First-principles data

| crystal | system | method | remark | result |
|---|---|---|---|---|
| amorphous oxide of Ga and Zn in the atomic ratio 1:2 | Zn atom (bonded to 4 O; 3.86 Å from the defect) at an O vacancy holding one H (charge +1; as H on metal; the missing O was bonded to 4 Zn; nearest metals Zn at 1.7 Å, Zn at 2.0 Å, Zn at 2.2 Å, Zn at 2.7 Å and Zn at 3.2 Å) | LAK on r2SCAN geometries | such values missed their lab check; a learned potential made the glass | ⁶⁷Zn C_Q 32.8 MHz |
| amorphous oxide of In and Zn in the atomic ratio 1:3 | Zn atom (bonded to 4 O; 3.42 Å from the defect) at interstitial H (charge -1; as H on metal; nearest metals Zn at 1.6 Å, In at 1.9 Å, Zn at 2.4 Å, Zn at 3.1 Å and Zn at 3.4 Å) | HSE06 on r2SCAN geometries | such values missed their lab check; a learned potential made the glass; usually not the lowest form at this charge | ⁶⁷Zn C_Q -22.1 MHz |
| a-InGaZnO (In:Ga:Zn = 2:1:3) | Zn atom (bonded to 4 O; 3.85 Å from the defect) at an O vacancy holding two H (charge 0; as two H on metals; the missing O was bonded to 3 In and 1 Zn; nearest metals In at 2.0 Å, Zn at 2.3 Å, In at 2.5 Å, In at 2.5 Å and Zn at 2.6 Å) | LAK on r2SCAN geometries | such values missed their lab check; a learned potential made the glass | ⁶⁷Zn C_Q -18.1 MHz |
| amorphous oxide of Ga and Zn in the atomic ratio 1:1 | Zn atom (bonded to 4 O at 1.92 to 2.07 Å) (the lower in coupling of 2 such), quenched structure 6, no defects | HSE06 on r2SCAN geometries | such values missed their lab check; a learned potential made the glass | ⁶⁷Zn C_Q -21.8 MHz |
| amorphous oxide of In and Zn in the atomic ratio 1:5 | Zn atom (bonded to 5 O; 3.69 Å from the defect) at an O vacancy (charge 0; the missing O was bonded to 2 In and 2 Zn; nearest metals In at 1.5 Å, Zn at 2.0 Å, In at 2.5 Å, Zn at 2.5 Å and Zn at 3.3 Å) | HSE06 on r2SCAN geometries | such values missed their lab check; a learned potential made the glass; includes a lasting rearrangement of the glass | ⁶⁷Zn C_Q -23.1 MHz |
| amorphous oxide of Ga and Zn in the atomic ratio 1:5 | Zn atom (bonded to 5 O at 1.93 to 2.49 Å), quenched structure 7, no defects | r²SCAN | such values missed their lab check; a learned potential made the glass | ⁶⁷Zn C_Q -29.0 MHz; quadrupolar asymmetry parameter ηQ 0.72 |
| amorphous In-Zn oxide (In:Zn = 2:1) | Zn atom (bonded to 4 O; 3.73 Å from the defect) at an O vacancy holding two H (charge 0; as two H on metals; the missing O was bonded to 4 In; nearest metals In at 2.1 Å, In at 2.3 Å, In at 2.4 Å, In at 2.8 Å and Zn at 3.7 Å) | LAK on r2SCAN geometries | such values missed their lab check; a learned potential made the glass | ⁶⁷Zn C_Q 26.2 MHz |
| amorphous In-Zn oxide (In:Zn = 1:2) | Zn atom (bonded to 4 O at 1.98 to 1.99 Å), defect-free, quenched sample 7 | HSE06 on r2SCAN geometries | such values missed their lab check; a learned potential made the glass; the sign means little, as η is near 1 | ⁶⁷Zn C_Q 11.9 MHz |
| amorphous phase of InGaZnO₄ (270 K/ps quench) | Zn atom (bonded to 4 O; 3.36 Å from the defect) at an O vacancy (charge +2; the missing O was bonded to 1 In, 1 Ga and 1 Zn; nearest metals Zn at 1.9 Å, In at 2.2 Å, Zn at 2.5 Å, Ga at 3.1 Å and Zn at 3.4 Å) | r²SCAN | such values missed their lab check; a learned potential made the glass; includes a lasting rearrangement of the glass | ⁶⁷Zn C_Q 27.8 MHz; quadrupolar asymmetry parameter ηQ 0.14 |
| a-InGaZnO (In:Ga:Zn = 3:2:1) | Zn atom (bonded to 5 O at 1.99 to 2.27 Å), quenched structure 3, no defects | r²SCAN | such values missed their lab check; a learned potential made the glass | ⁶⁷Zn C_Q 7.8 MHz; quadrupolar asymmetry parameter ηQ 0.81 |
| amorphous In-Ga-Zn oxide (In:Ga:Zn = 1:3:6) | Zn atom (bonded to 4 O; to 5 O without the defect; 3.28 Å from the defect) at interstitial H (charge -1; as H on metal; nearest metals Zn at 1.6 Å, Zn at 1.7 Å, Zn at 2.8 Å, Zn at 2.8 Å and Ga at 2.9 Å) | HSE06 on r2SCAN geometries | such values missed their lab check; a learned potential made the glass; usually not the lowest form at this charge; includes a lasting rearrangement of the glass | ⁶⁷Zn C_Q -21.0 MHz |
| a-InGaZnO (In:Ga:Zn = 5:1:3) | Zn atom (bonded to 4 O; 2.98 Å from the defect) at an O vacancy (charge +2; the missing O was bonded to 2 In and 2 Zn; nearest metals In at 2.1 Å, Zn at 2.4 Å, In at 2.5 Å, Zn at 2.7 Å and Zn at 2.9 Å) | r²SCAN | such values missed their lab check; a learned potential made the glass; includes a lasting rearrangement of the glass | ⁶⁷Zn C_Q -18.8 MHz; quadrupolar asymmetry parameter ηQ 0.42 |
| amorphous oxide of Ga and Zn in the atomic ratio 2:1 | Zn atom (bonded to 4 O; 3.42 Å from the defect) at an O vacancy (charge 0; the missing O was bonded to 3 Ga; nearest metals Ga at 1.4 Å, Ga at 1.6 Å, Ga at 2.0 Å, Zn at 3.4 Å and Ga at 3.5 Å) | HSE06 on r2SCAN geometries | such values missed their lab check; a learned potential made the glass; the sign means little, as η is near 1 | ⁶⁷Zn C_Q -20.4 MHz |
| a-InGaZnO (In:Ga:Zn = 1:1:4) | Zn atom (bonded to 4 O; 2.54 Å from the defect) at interstitial H (charge -1; as a hydroxyl; nearest metals Zn at 2.3 Å, Zn at 2.5 Å, Zn at 2.5 Å, Zn at 2.6 Å and Zn at 2.9 Å) | LAK on r2SCAN geometries | such values missed their lab check; a learned potential made the glass; metals trap two of the electrons, and in HSE06 such forms are almost never as stable as charge +1; includes a lasting rearrangement of the glass | ⁶⁷Zn C_Q -10.1 MHz |
| amorphous oxide of Ga and Zn in the atomic ratio 5:1 | Zn atom (bonded to 4 O at 1.92 to 2.06 Å), quenched structure 3, no defects | r²SCAN | such values missed their lab check; a learned potential made the glass | ⁶⁷Zn C_Q -13.1 MHz; quadrupolar asymmetry parameter ηQ 0.66 |
| a-InGaZnO (In:Ga:Zn = 1:4:1) | Zn atom (bonded to 4 O; to 5 O without the defect; 2.21 Å from the defect) at an O vacancy (charge 0; the missing O was bonded to 2 Ga and 1 Zn; nearest metals Ga at 1.5 Å, Ga at 1.6 Å, Zn at 2.2 Å, Zn at 3.6 Å and Zn at 3.6 Å) | r²SCAN | such values missed their lab check; a learned potential made the glass | ⁶⁷Zn C_Q 21.1 MHz; quadrupolar asymmetry parameter ηQ 0.34 |
| a-InGaZnO (In:Ga:Zn = 2:3:1) | Zn atom (bonded to 4 O; 2.32 Å from the defect) at an O vacancy (charge +2; the missing O was bonded to 1 In, 1 Ga and 1 Zn; nearest metals Zn at 2.3 Å, In at 2.4 Å, Ga at 2.6 Å, In at 3.0 Å and In at 3.2 Å) | LAK on r2SCAN geometries | such values missed their lab check; a learned potential made the glass; includes a lasting rearrangement of the glass; the sign means little, as η is near 1 | ⁶⁷Zn C_Q -15.1 MHz |
| amorphous In-Ga-Zn oxide (In:Ga:Zn = 3:1:1) | Zn atom (bonded to 5 O at 1.98 to 2.13 Å), defect-free, quenched sample 8 | HSE06 on r2SCAN geometries | such values missed their lab check; a learned potential made the glass | ⁶⁷Zn C_Q 6.8 MHz |
| a-InGaZnO (In:Ga:Zn = 2:1:2) | Zn atom (bonded to 4 O; 3.54 Å from the defect) at interstitial H (charge -1; as a hydroxyl; nearest metals Zn at 2.4 Å, Zn at 2.5 Å, In at 2.7 Å, In at 2.9 Å and In at 3.0 Å) | LAK on r2SCAN geometries | such values missed their lab check; a learned potential made the glass; it may ionize in a larger cell; metals trap two of the electrons, and in HSE06 such forms are almost never as stable as charge +1; includes a lasting rearrangement of the glass | ⁶⁷Zn C_Q 22.0 MHz |
| amorphous oxide of In and Zn in the atomic ratio 5:1 | Zn atom (bonded to 4 O; 3.33 Å from the defect) at an O vacancy holding one H (charge -1; as H on metal; the missing O was bonded to 3 In; nearest metals In at 1.9 Å, In at 2.0 Å, In at 3.4 Å, In at 3.5 Å and Zn at 3.5 Å) | r²SCAN | such values missed their lab check; a learned potential made the glass; it may ionize in a larger cell; metals trap two of the electrons, and in HSE06 such forms are almost never as stable as charge +1 | ⁶⁷Zn C_Q 36.5 MHz; quadrupolar asymmetry parameter ηQ 0.15 |